Calculated properties

OFR2 gives ScB₃N₄ [Amm2, #38] (chemically ordered, Imm2) a median energy of the optical transitions of 5.547 eV.
DFT (r2SCAN) gives BaSrO4 [C2/m] (at 8 GPa) a median energy of the optical transitions of 10.86 eV.